We ran r2SCAN on tetragonal BaFeRhP₂ in I4̄m2, tetragonal (remark: without LO-TO splitting) and found that its highest optical phonon frequency at Γ is 401 1/cm.

When monoclinic Ga₂AlP₂N in Cm, monoclinic is calculated with PET-OMAD-S (machine-learned potential) (remark: without LO-TO splitting), the highest optical phonon frequency at Γ is 653 1/cm.